DFT results

Within r2SCAN+rVV10 and r2SCAN, monoclinic Bi1 In1 S1 (space group C2/m, No. 12) is found to have an electron Frohlich coupling of 0.226, an electron polaron binding of 6.8 meV, an electron polaron mass of 0.15 m_e, a hole Frohlich coupling of 0.431, a hole polaron binding of 13 meV and a hole polaron mass of 0.31 m_e.
Within r2SCAN+rVV10, TlDySe2 (space group R-3m) (at 600 K) is found to have a frequency below which heat is carried in 100 nm grains (50%) of 52 cm-1 and a frequency below which heat is carried in 100 nm grains (90%) of 146 cm-1.
L10 NiPt (space group P4/mmm) was studied in DFT-PBEsol, where its electron phonon coupling lambda (carriers by spin, minority) equals 0.42 and its transport electron phonon coupling (carriers by spin, minority) equals 0.52.
Within HSE06 + spin-orbit coupling, holes in monoclinic B1 H1 O4 Zn2 (space group P21, No. 4) is found to have a Seebeck coefficient at 300 K (doping 1e+18 per cm³) of 733 μV/K, a Seebeck coefficient at 300 K (doping 1e+19 per cm³) of 535 μV/K, a Seebeck coefficient at 300 K (doping 1e+20 per cm³) of 337 μV/K and a Seebeck coefficient at 300 K (doping 1e+21 per cm³) of 142 μV/K.